{"compound": "CsOsP2O8", "space_group": "P-3, no. 147", "method": "r²SCAN", "mean Bader atomic volume of cesium [Å³]": 37.4, "mean Bader atomic volume of osmium [Å³]": 10.5, "mean Bader atomic volume of phosphorus [Å³]": 2.9, "mean Bader atomic volume of oxygen [Å³]": 15.8}
{"compound": "Ac4Mg3Cd", "space_group": "P4/mmm", "method": "r²SCAN", "mean Bader atomic volume of actinium [Å³]": 36.8, "mean Bader atomic volume of magnesium [Å³]": 31.6, "mean Bader atomic volume of cadmium [Å³]": 37.0}
{"compound": "Ga3Ir2Ca", "space_group": "Cmcm, no. 63", "method": "r²SCAN", "mean Bader atomic volume of calcium [Å³]": 14.3, "mean Bader atomic volume of iridium [Å³]": 23.1, "mean Bader atomic volume of gallium [Å³]": 15.6}
{"compound": "V4MgO8", "space_group": "Cm, no. 8", "method": "r2SCAN+U", "mean Bader atomic volume of magnesium [Å³]": 5.6, "mean Bader atomic volume of vanadium [Å³]": 7.5, "mean Bader atomic volume of oxygen [Å³]": 13.5}